DFT results

1. AgAuTe (Cmcm), uniaxial [001] strain of -4.5%: PBE energy relative to the unstrained cell 3.997 meV/atom, uniaxial stress, positive in tension -1.161 GPa
2. anatase HfO<sub>2</sub>, under biaxial strain of -0.5% in the (001) plane: r2SCAN energy relative to the unstrained cell 0.762 meV/atom, mean in-plane stress, positive in tension -1.626 GPa
3. ordered Ga<sub>0.5</sub>Al<sub>0.5</sub>P (R3m), under biaxial strain of +2.4% in the (0001) plane: GFN1-xTB (tight binding) energy relative to the unstrained cell 11.41 meV/atom, mean in-plane stress, positive in tension 3.335 GPa
4. Ba<sub>3</sub>ZrTi<sub>2</sub>O<sub>9</sub> (Amm2), under biaxial strain of -1% in the (001) plane: r2SCAN+D3(BJ)-ATM energy relative to the unstrained cell 3.109 meV/atom, mean in-plane stress, positive in tension -3.763 GPa
5. B-Ta2O5 (C2/c), +6.75% shear strain between [001] and [010]: PET-OMat-S+D3(BJ) (machine-learned potential) energy relative to the unstrained cell 23.27 meV/atom, shear stress 8.921 GPa
6. NbWS<sub>3</sub>Se (P3m1), under biaxial strain of -2.4% in the (0001) plane: PBE+D3(BJ) energy relative to the unstrained cell 18.16 meV/atom, mean in-plane stress, positive in tension -6.645 GPa
7. Ge<sub>2</sub>Bi<sub>2</sub>Te<sub>5</sub> (R3m), uniaxial [1-100] strain of -0.5%: LDA energy relative to the unstrained cell 0.149 meV/atom, uniaxial stress, positive in tension -0.304 GPa
8. Al3PAs2 (Imm2), -0.5% uniaxial strain along [010]: GFN1-xTB (tight binding) energy relative to the unstrained cell 0.149 meV/atom, uniaxial stress, positive in tension -0.446 GPa